DFT results

orthorhombic Al2SnO4 (Ama2), neutral Al vacancy (V_Al), 42-atom supercell, referenced to the pure elements | rMS-RPBEl (remark: doubtful: it includes the strain energy of another functional's geometry) | energy of formation: 8.6 eV
triclinic CdMg3AsSe2I (P1) | PET-OMat-S (machine-learned potential) | formation energy: -0.9 eV per atom